Computed values

PBEsol run on ordered Mg0.25Zn0.75Se0.25S0.25Te0.5 (space group Pm, #6) finished: shear sound speed (polycrystalline) = 2.143 km/s, Debye temperature (elastic) = 243.6 K